Within PET-MAD-S 1.6 (machine-learned potential), Zn8S7Se [P3m1] is found to have a mean atomic volume of 20.0 Å³/atom.
Within r2SCAN, AgAl3 [No. 15] is found to have an average distance from the Ag site to its 12 nearest neighbors of 2.859 Å.
Cd3HgMn2Te6 [No. 156] was studied in r²SCAN+rVV10 (remark: not the ground state), where its net magnetization equals 0.83 μB/atom.
TiMo2Nb3C3 [R3] was studied in HSE12, where its electronic DOS in a window of about ±0.2 eV centered on the Fermi energy equals 0.320 states/eV per atom.
Within PBEsol, CrCdGaF6 [No. 149] is found to have a computed band gap of 1.71 eV.
Mo2Cu3Ni [P-6m2] was studied in PBEsol, where its ΔH_f equals 0.27 eV atom⁻¹.
Rb2FCl [R-3m] was studied in PBEsol, where its wavenumber of the lowest-lying optical phonon at the Brillouin zone centre (negative if imaginary) equals 65.67 cm⁻¹.
Within PBEsol, Ba3Al2Zn [P4/mmm] is found to have a ΔH_f of -0.07 eV atom⁻¹.
TaWSi2 [No. 38] was studied in PET-OMat-S (machine-learned potential) (remark: without LO-TO splitting), where its ω_max(Γ) equals 457 cm⁻¹.
Within LDA, LuNi4In [No. 216] is found to have an electronic DOS in a window of about ±0.2 eV centered on the Fermi energy of 0.711 states/eV per atom.
KScSe2 [R-3m] was studied in r2SCAN, where its total (electronic + ionic) dielectric constant equals 13.5.
ScAsSe3 [P21/m] was studied in r2SCAN, where its wavenumber of the lowest-lying optical phonon at the Brillouin zone centre (negative if imaginary) equals 30.47 cm⁻¹.